DFT results

With r2SCAN molecular dynamics, we obtain for the recoil ejection of Al from the surface of clean (10-10) surface of AlN (kick 25° from the outward normal at a random open azimuth to the Al atom, which has 3 Al-N bonds to the surface and lies 0.21 Å below the highest atom, 0.93 nm² cell at 0 K, one trajectory after a recoil of 15.51 eV) a local moment μ_Al (within atomic spheres, t = 6.11 fs) of 0.00 μ_B, a local moment μ_Al (within atomic spheres, t = 11.86 fs) of 0.17 μ_B, a local moment μ_Al (within atomic spheres, t = 18.24 fs) of 0.20 μ_B, a local moment μ_Al (within atomic spheres, t = 25.38 fs) of 0.02 μ_B, a local moment μ_Al (within atomic spheres, t = 34.5 fs) of 0.01 μ_B and a local moment μ_Al (within atomic spheres, t = 43.03 fs) of 0.01 μ_B. With r2SCAN molecular dynamics, we obtain for the recoil ejection of Al from the surface of initially bare Al(111), then modified (added O: 1.2 per nm²) (kick along the outward normal to the Al atom, which has 9 Al-Al and 1 Al-O bonds to the surface and lies 0.76 Å below the highest atom, 0.83 nm² cell at 0 K, one trajectory after a recoil of 5.224 eV) a local moment μ_Al (within atomic spheres, t = 8.76 fs) of 0.00 μ_B, a local moment μ_Al (within atomic spheres, t = 18.08 fs) of 0.00 μ_B, a local moment μ_Al (within atomic spheres, t = 26.19 fs) of 0.00 μ_B, a local moment μ_Al (within atomic spheres, t = 36.62 fs) of 0.00 μ_B, a local moment μ_Al (within atomic spheres, t = 48.27 fs) of 0.00 μ_B and a local moment μ_Al (within atomic spheres, t = 59.4 fs) of 0.00 μ_B.